Simulation summary

r2SCAN+rVV10 predicts that a loss peak (mostly the antisymmetric C-H stretch of CH3 bonded to Si) in the infrared difference spectrum (after less before, reacting groups only, field normal to the surface, 20 cm-1 line width) of the step O-SiMe3* + AlMe3 → O-AlMe2* + SiMe4 (earlier: SiMe3(NMe2) binds at O-H and loses NMe2 as HNMe2) on hydroxylated α-Al2O3(0001), with 15.3 bridging OH per nm² (1.4 nm² cell) (remark: not checked against measurements; the product may have lower forms) has an IIR lost per cell (one line of equal height) of 24 km/mol.

r2SCAN+rVV10 predicts that a loss peak (mostly the O-H stretch of OH bonded to Si) in the infrared difference spectrum (after less before, reacting groups only, field normal to the surface, 20 cm-1 line width) of the step O-H* + SiMe3(NC4H8) → O-SiMe2(NC4H8)* + CH4 on amorphous SiO₂ surface with 4.1 OH groups per nm² (supercell cross-section 1.5 nm²) (remark: not checked against measurements; one small patch, and a learned potential made the glass; the product may have lower forms) has an IIR lost per cell (one line of equal height) of 110 km/mol.

r2SCAN+rVV10 predicts that a loss peak (mostly the O-H stretch of OH bonded to Ge) in the infrared difference spectrum (after less before, reacting groups only, field normal to the surface, 20 cm-1 line width) of the step O-H* + Hf(NMe2)4 → O-Hf(NMe2)3* + HNMe2 on Ge(100)-(2×1), with one OH and one H on each dimer, and every OH on the same side of the row (1.3 nm² cell) (remark: not checked against measurements; the product may have lower forms) has an IIR lost per cell (one line of equal height) of 31 km/mol.